* AlN, scandium dopant on an aluminum site paired with an oxygen dopant on a nitrogen site, charge 0, spin 1/2, about C1 symmetry, nucleus: O with 3 Al at 1.84 to 1.96 Å and 1 Sc at 2.14 Å, part of the defect, 2.14 Å from the atom with the most spin: r2SCAN on HSE06 geometries (remark: in a test radical the isotropic part was over 25% off the all-electron value) isotropic ¹⁷O hyperfine constant A_iso -67.5 MHz, A_dip(¹⁷O) (A∥ = A_iso + 2A_dip) -7.27 MHz
* InP, missing indium atom paired with a phosphorus-on-indium antisite defect, charge 0, spin 1/2, about Cs symmetry, nucleus: In with 4 P at 2.51 to 2.73 Å, 6.27 Å from the atom with the most spin, mean of 2 alike: HSE06 (remark: a lower, rearranged state exists; the isotropic part lacks core polarization) smallest-magnitude principal value of the ¹¹⁵In hyperfine tensor 47.2 MHz, principal ¹¹⁵In hyperfine coupling constant of intermediate magnitude 47.8 MHz, ¹¹⁵In hyperfine A-tensor eigenvalue with the largest absolute value 58.0 MHz
* a-InZnO (In:Zn = 1:3), O atom (bonded to 2 In and 2 Zn; 3.09 Å from the defect) at interstitial H (charge +1; as a hydroxyl; nearest metals Zn at 2.4 Å, In at 2.5 Å, Zn at 2.5 Å, In at 2.6 Å and Zn at 3.0 Å): r²SCAN (remark: such values missed their lab check; a learned potential made the glass) oxygen-17 quadrupolar coupling C_Q 2.64 MHz, asymmetry parameter η of the electric field gradient tensor 0.43
* GaAs (#216), B_Ga at the Ga core of the perfect 60° dislocation, Burgers vector 1/2⟨110⟩, line along ⟨110⟩, glide plane (111), core structure: glide set, with a 5/7 ring and a single period, one defect per 16.0 Å of line: dielectric-dependent r2SCAN hybrid on r2SCAN geometries (remark: the same calculation in r2SCAN missed its lab check in Si) Eb to the dislocation (q = 0, Eb > 0 attractive) 0.78 eV
* GaMe3 adsorbed on Ge(110), with one H on each top Ge atom, molecularly adsorbed at 0.74 per nm²: r2SCAN+rVV10 E_def,surf 0.01 eV, adsorbate strain energy (distortion/interaction analysis) 0.04 eV, interaction energy between the deformed adsorbate and the deformed surface -0.49 eV, nonlocal dispersion contribution to the adsorption energy -0.26 eV
* the reaction WCl6* → WCl5* + Cl* on Si-terminated tetragonal WSi2(112) precovered with 7.2 H per nm², 1.24 nm² cell: RPBE//rev-vdW-DF2 (remark: the layer rearranges into a higher form than its reference, and a lower one may exist; a ligand has nearly left the adsorbed molecule; no saddle, and the path may rise further; the top lies below the separated reactants or products) barrier along the proposed path, relative to the adsorbed reactant -0.09 eV
* reaction Ru(cod)(CO)3* → Ru(cyclo[CCH2CH2CHCHCH2CH2CH])(CO)3* + H* on Ru(0001) precovered with 10.1 H per nm², 1.59 nm² cell, cod: 1,5-cyclooctadiene: rev-vdW-DF2 (remark: this method missed its lab check on clean surfaces' barriers; the barrier may be far too high, as the path may not begin at the reactant's lowest pose; the search may have missed a lower arrangement of the layer; only an estimate, as no saddle converged) transition-state energy referenced to the vapor-phase reactant -2.99 eV, transition-state energy relative to that on the clean surface, both referenced to the gas phase 0.76 eV
* 4H-SiC (#186), silicon-on-carbon antisite defect paired with a silicon-on-carbon antisite defect, 4H structure, net charge +1, Cs-symmetric geometry: PBEsol at r2SCAN's lattice average Si–Si bond length over 4 bonds to the defect Si 2.188 angstrom
* (-111) surface of HfF₄, ligand transfer F* + Si(CH3)4 → CH3* + SiF(CH3)3, which hands CH3 to a top Hf atom (originally bonded to 6 F), 1.78 nm^2 surface supercell: transition-state theory on ωB97M-V//r2SCAN+rVV10 (remark: r2SCAN+rVV10 missed its lab check on barriers) log10 of the surface reaction rate constant in s⁻¹ at 150 °C, from the adsorbed state -3.3, log10 of the surface reaction rate constant in s⁻¹ at 250 °C, from the adsorbed state -0.4, log10 of the surface reaction rate constant in s⁻¹ at 350 °C, from the adsorbed state 1.7
* Mn dopant at the coincidence-site-lattice interface between Ir(111) and two stacked graphene sheets, one solute atom per 0.83 nm², matched at 13:16 surface cells, rotated by 13.9°, graphene strained by -0.5% and -0.5%: rev-vdW-DF2 (remark: the same calculation in r2SCAN missed its lab check; an idealized interface, with no sites tried inside the graphene) ΔW_sep per solute atom (Rice-Wang), solute on the Ir fracture surface, negative for embrittlement 0.00 eV
* corundum (Al₂O₃), magnesium dopant on an aluminum site paired with a germanium dopant on an aluminum site, charge 0, atom: Ge with 6 O at 1.88 to 1.92 Å, part of the defect: r2SCAN ΔSCF (remark: such values missed their lab check) Ge 2p BE shift referenced to the germanium-on-aluminum defect with charge +1 -0.56 eV, initial-state Ge 2p binding-energy shift with respect to the Ge_Al defect with charge +1 -0.57 eV, final-state contribution to the Ge 2p core-level shift relative to Ge on the Al site in charge state +1 0.01 eV
* SiH4 adsorbed on Si-terminated C54-TiSi2(111) precovered with 10.3 Cl per nm², 1.36 nm² cell: RPBE//rev-vdW-DF2 (remark: the same calculation in rev-vdW-DF2 missed its lab check on clean surfaces; the surface itself rearranges; the layer rearranges into a lower form than its reference; a pose with a barely broken bond is lower; an adsorbed state may be short-lived; the layer has a lower arrangement that the search missed; may include a further rebuilding of the surface) change in E_ads with respect to the pristine surface (positive = less strongly bound) 0.03 eV
* AlI3 adsorbed on Al/Sc-terminated Al3Sc(111) precovered with 2.5 Me-amd per nm², 2.03 nm² cell, Me-amd: N,N'-dimethylacetamidinate: optB88-vdW//rev-vdW-DF2 (remark: the same calculation in rev-vdW-DF2 missed its lab check on clean surfaces; an adsorbed state may be short-lived; it may split as it lands) adsorption energy, with more negative values meaning stronger binding -2.17 eV
* fluorinated monoclinic HfO2(001), with 7.6 bridging F per nm², then modified (added HF: 0.9 per nm²), recoil ejection of HfF3 from the surface, whole-group outward normal kick of HfF₃ (shared ligands counted), surface bonds 4 Hf-O + 2 F-Hf, Hf depth 1.74 Å below the highest atom, 1.06 nm² cell at 0 K: r2SCAN molecular dynamics (remark: not checked against measurements; may be off, as the trajectory didn't conserve energy well; it passes close to another atom; the threshold for a recoil of one of its atoms alone could be quite different) threshold recoil energy at which the Hf leaves as HfF₃(OH) 11.6 eV
* the gas-phase protolysis Ti(N(CH3)2)3Cp + HI → Ti(N(CH3)2)2CpI + HN(CH3)2: PBE0-D3(BJ)//ωB97X-D3(BJ) (remark: the same calculation in ωB97M-V missed its lab check on transition metals' reaction enthalpies) 298 K reaction enthalpy -109.1 kJ mol⁻¹
* rhombohedral Bi₂Te₃, beryllium dopant on a bismuth site: DD-RSH-CAM (remark: this method missed its lab check) upper limit of the stable charge-state range 0.00 e, lowest stable net charge -1 e
* an N vacancy near the interface of Al2O3 on Al0.25Ga0.75N(0001), 4.0 Å into the Al0.25Ga0.75N from interface 1, the Ga face, (0001), of Al0.25Ga0.75N against Al2O3: TASK (remark: one site in one model; one charge is only metastable; the same calculation in HSE06 missed its lab check) +2/+1 trap level above the Al₀.₂₅Ga₀.₇₅N valence band edge -0.06 eV
* HfZrO₄ (#7), missing oxygen atom paired with a silicon dopant on a hafnium site, polar orthorhombic phase, Hf and Zr in alternate (001) planes, charge +1, spin 1/2, on the O site with 2 Hf and 2 Zr at a mean 2.19 Å, about C1 symmetry, nucleus: Zr with 6 O at 2.04 to 2.26 Å, 3.49 Å from the atom with the most spin: DD-PBE0 on HSE06 geometries (remark: this charge is never the stable one) ∫(ρ↑ − ρ↓) dV over the atom's Voronoi cell 0.232 electrons
* amorphous InGaZnO4, reaction In-O + H2S → In-SH + H-O of one molecule with one In-O bond, at one 2.09 Å bond picked for a low transition state, with the attacked In bonded to 5 O, and the leaving O to 1 Zn and 2 In at angles of 93° and 132° to the bond: r2SCAN+rVV10 (remark: this method missed its lab check on reaction energies; a learned potential made the glass; other bonds change too; the search is unsure in glasses with a metal; the molecule falls apart with next to no barrier; includes a lasting rearrangement of the glass) product-state energy with the free molecule plus empty glass as the zero of energy (negative = more stable) -0.08 eV
* tetragonal SrTiO3 (I4/mcm), Al on Ti's site next to interstitial H, charge 0, C1 but nearly Cs symmetry: PBEsol at r2SCAN's lattice (remark: the perfect host has unstable modes in r2SCAN) length of the defect's H-O bond 0.990 angstrom, H...O separation between the hydrogen of the defect and the closest acceptor it points towards 1.836 angstrom, interatomic distance d_Al–O from the defect Al, averaged over 6 adjacent O atoms 1.924 angstrom
* a shorted capacitor of polar (Pca21) Hf0.5Zr0.5O2 (111) between Pt(111) electrodes, 8 cation planes thick, ordered alloy, fcc Pt strained to fit the film, abrupt single-domain model, polarization counted from cubic fluorite: PBEsol on r2SCAN+rVV10 geometries (remark: the same calculation in HSE06 missed its lab check; an electrode reconstructed) EC − EF at the interface that the polarisation points away from 2.11 eV, conduction-band offset from the electrode Fermi level (P toward the interface) 2.09 eV, hole Schottky barrier height with polarization pointing away from the interface 1.91 eV, hole barrier Φh at the interface with positive bound polarization charge 1.93 eV
* oxygen-doped P6₃mc InN with 2.78% substitution on the nitrogen sublattice (8.9×10²⁰ dopant atoms/cm³), neutral dopants on a regular lattice, r2SCAN cell of the dopant-free crystal, SOC off: TASK on r2SCAN geometries (remark: not checked against measurements) height of the Fermi level above the conduction band bottom 1.529 eV
* amorphous Ta₆₀Ti₁₅N₂₅ (a-Ta₆₀Ti₁₅N₂₅), structure obtained by quenching the liquid: PBEsol (remark: a learned potential made the glass) mass density (ρm) 13.6 g/cm³
* MoP (#187), iridium dopant on a phosphorus site: r²SCAN (remark: not checked against measurements) Ir impurity formation energy, referenced to bulk Ir and bulk P 4.01 eV
* orthorhombic (Pca2_1) Hf₀.₅Zr₀.₅O₂(001) ferroelectric capacitor with O-terminated RuO₂(100) electrodes at zero bias, 8 cation planes thick, ordered alloy, rutile RuO2 strained to fit the film, abrupt single-domain model, polarization counted from cubic fluorite, with 1/2 O removed for each outermost cation at its top interface, polarized away from the top interface: TASK on r2SCAN+rVV10 geometries (remark: the same calculation in HSE06 missed its lab check; sensitive to spin) EC − EF at the interface that the polarisation points away from 2.56 eV, conduction-band offset from the electrode Fermi level (P toward the interface) 2.21 eV, hole Schottky barrier height with polarization pointing away from the interface 2.77 eV, hole barrier Φh at the interface with positive bound polarization charge 3.12 eV
* SiH₃Cl on Si-terminated PtSi(011) (cell axes b < a < c) pre-covered with 17.7 Pt/nm², cell cross-section 1.58 nm^2: rev-vdW-DF2 (remark: an adsorbed state may be short-lived; it may split as it lands) q_Bader(ads) 0.06 e, change in surface work function after adsorption -0.31 eV, ω_max of the adsorbate (harmonic) 2185 cm-1
* complex of hydrogen with silicon-site sulfur close to where SiO₂ meets (001)-oriented Si, z = 4.0 Å into Si, with z = 0 at interface 1: HSE06 (remark: one site in one model; this method missed its lab check) isotropic part of the 29Si hyperfine tensor at the atom with the largest spin, charge state 0 -272.3 MHz
* amorphous indium gallium zinc oxide with an atomic ratio of In:Ga:Zn = 1:1:2, O atom (bonded to 1 Ga and 2 Zn; 3.23 Å from the defect) at an O vacancy holding one H (charge -1; as H on metal; the missing O was bonded to 1 Ga and 2 Zn; nearest metals Zn at 1.6 Å, Ga at 1.7 Å, Zn at 2.1 Å, Zn at 3.2 Å and Ga at 3.3 Å): r²SCAN (remark: such values missed their lab check; a learned potential made the glass; it may ionize in a larger cell; metals trap two of the electrons, and in HSE06 such forms are almost never as stable as charge +1) oxygen-17 quadrupolar coupling C_Q 4.72 MHz, asymmetry parameter η of the electric field gradient tensor 0.67
* adsorbed NiCl on Si-terminated NiSi₂(111) carrying 7.8 pre-adsorbed H per nm², cell cross-section 1.15 nm^2: rev-vdW-DF2 (remark: an adsorbed state may be short-lived) q_Bader(ads) -0.71 e, change in surface work function after adsorption 0.78 eV, ω_max of the adsorbate (harmonic) 355 cm-1
* reaction Ni(acac)2(g) + 3/2 HCHO(g) → Ni(s) + 3 C2H2(g) + 11/2 CO(g) + 11/2 H2(g), acac: acetylacetonate: r2SCAN+rVV10//rev-vdW-DF2 (remark: this method missed its lab check, putting depositions too far uphill) electronic energy change of the reaction, ΔE 15.29 eV, ΔG at 200 °C with each gas at 1 bar 5.67 eV, ΔG at 300 °C with each gas at 1 bar 4.01 eV, ΔG at 400 °C with each gas at 1 bar 2.34 eV
* CrF₃(01-12) (5-fold-coordinated site), reaction Cr* + F* + Hhfac(g) → Cr(hfac)* + HF(g) at a top Cr atom (originally bonded to 5 F), 1.27 nm^2 surface supercell: ωB97M-V//r2SCAN+rVV10 (remark: not checked against measurements) reaction energy ΔE for taking up the ligand -1.57 eV
* gas-phase protolysis SiH(N(CH3)2)(OCH3)2 + CH3OH → Si(N(CH3)2)(OCH3)3 + H2: PW6B95-D3(BJ)//ωB97X-D3(BJ) (remark: the same calculation in ωB97M-V missed its lab check on activation energies) activation enthalpy ΔH‡ at 298 K for the singlet pathway from isolated reactants 103.3 kJ mol⁻¹